Computed values

formula; case; theory; Si-N Wiberg bond order (bond to the leaving group); intrinsic atomic orbital charge on the central Si [e]; intrinsic atomic orbital charge on the leaving N [e]; Si-O Wiberg bond order (new bond)
the first intermediate in the aqueous cleavage of the Si-N bond of Si(NH2)F2-N(SiH3)2 (a cluster model of silicon nitride) by HO2⁻ (keeping its O-O bond); "3 further explicit waters, etchant at 1 mol/L, associative path; at this point: adduct"; ωB97M-V/SMD//B3LYP-D4; 0.70; 1.85; -1.32; 0.61